Calculated properties

crystal & space group & theory & remark & magnetic moment per atom [μB per atom] \\
\hline
BaGaH5 & Pmn21 & r2SCAN & - & 0.00 \\
triclinic Li2MgFeSi5O13 & P-1 & r2SCAN & the magnetic order is undecided & 0.00 \\
rock salt ZrC & Fm-3m & PBEsol & - & 0.00 \\
pyrochlore Mn2Sc2O7 & - & HSE06 & - & 0.55 \\
monoclinic HfSe2Br2 & C2/m & HSE06+D3 & - & 0.00 \\
LiMg15 & P-6m2 & r2SCAN & - & 0.00 \\
orthorhombic Nd2CoC & Immm & r2SCAN & 4f moments left out & 0.00 \\
monoclinic LiH2SeI & P21 & r2SCAN+D4 & - & 0.00 \\
AsTeSe2 & P1 & vdW-DF-cx & - & 0.00 \\
Ni4Au2Si7 & C2/m & r2SCAN & - & 0.00 \\
Ag16MgBe7Si8Te32 & I-4 & HSEsol & - & 0.00 \\
cubic Ta3Ga2N & P4132 & PBEsol & - & 0.00 \\
triclinic Rb2BaCl6 & P-1 & r2SCAN+rVV10 & - & 0.00 \\
trigonal LaZrSbO6 & P312 & HSE06 & - & 0.00 \\
monoclinic K2Ti2O5 & C2/m & r2SCAN & - & 0.00 \\
tetragonal NdZnGa3 & I-4m2 & r2SCAN & 4f moments left out & 0.00 \\
Fe4CoSi & P4/mmm & r2SCAN & - & 0.00 \\
NaVF6 & C2/m & r2SCAN & - & 0.00 \\
tetragonal CaGa4 & I4/mmm & r2SCAN & - & 0.00 \\
La4ThBi5 & I4/m & r2SCAN+rVV10 & - & 0.00 \\
triclinic TiIr7N16 & P1 & r2SCAN & - & 0.00 \\
zinc blende CaO & - & HSE06 & - & 0.00 \\
orthorhombic KMg2Au3 & Cmcm & r2SCAN & - & 0.00 \\
monoclinic Ca7ZnHf12O32 & Cm & r2SCAN & - & 0.00 \\
Ca12OsV7O32 & P1 & r2SCAN & the magnetic order is undecided & 0.02 \\
AlB2-type DyGa2 & - & r2SCAN & 4f moments left out & 0.00 \\
Cu3Ag2 & P4/nmm & r2SCAN & - & 0.00 \\
rhombohedral Zr2VAl3 & R-3m & r2SCAN & - & 0.00 \\
tetragonal TaXe8I7F56 & I4 & r2SCAN+rVV10 & - & 0.00 \\
hexagonal Fe6Ga2B & P-62m & r2SCAN & - & 1.67 \\
cubic La4As3 & I-43d & PBEsol & - & 0.00 \\
monoclinic NbPd2Te3 & P21/m & optB86b-vdW & - & 0.00 \\